1. gas-phase protolysis of Ir(cod)Cp by CH3OH to Ir(CH3O)(cod) + C5H6, cod: 1,5-cyclooctadiene: ωB97X-D3(BJ) newly formed Ir–O bond distance in product 1 1.93 Å, Ir-O Mayer BO (bond formed, product 1) 0.77, net atomic charge of Ir in the first product by Hirshfeld partitioning 0.30 e, H-C bond length in the second product (bond formed by the reaction) 1.11 Å, MBO(H–C) for the new bond in the second product 0.92
2. the transition state of the gas-phase protolysis Ir(hfac)(CO)2 + N2H4 → Ir(NH2NH)(CO)2 + Hhfac, singlet path, step 1 of 2; Hhfac: hexafluoroacetylacetone (enol), hfac: hexafluoroacetylacetonate: ωB97X-D3(BJ) Ir–O separation for the bond that undergoes scission in the reaction 2.39 Å, Mayer bond order of the Ir–O bond broken in the reaction 0.10, H–N separation for the bond that undergoes scission in the reaction 1.03 Å, Mayer bond order of the H–N bond broken in the reaction 0.91, r_Ir–N (bond formed during the reaction) 2.10 Å, iridium-nitrogen bond order from Mayer analysis for the bond that the reaction forms 0.86